When Ge6SiC (space group #156) ((0001) biaxial strain, ε = +1.5%) is calculated with HSE06 hybrid DFT, the volume is 20 Å³ per atom.
When TaAuNi2 (space group I4/mmm) is calculated with HSE06 hybrid DFT, the volume is 14 Å³ per atom.
When MgSbAs (space group #24) is calculated with r2SCAN meta-GGA, the volume is 27 Å³ per atom.
We ran PET-MAD-S 1.6 (machine-learned potential) on pyrite-type SnN2 and found that its volume is 11 Å³ per atom.
When GaZn2PN4 (space group #82) ((001) biaxial strain, ε = +1%) is calculated with HSE06 hybrid DFT, the volume is 11 Å³ per atom.
We ran HSE06 hybrid DFT on GaZr6Si (space group #200) and found that its volume is 20 Å³ per atom.
When CrVB2 (space group #38) (external pressure of 10 GPa) is calculated with DFT (PBEsol), the volume is 8 Å³ per atom.
When Hg2Ge2P3Bi (space group #5) is calculated with PBEsol+D3(BJ), the volume is 24 Å³ per atom.